Calculated properties

We ran LDA on Heusler Co2MnGa and found that its V/N is 10.8 Å^3/atom.

We ran r²SCAN0 on Se2 Te1 Zn3 (P3m1, #156) and found that its V/N is 24.5 Å^3/atom.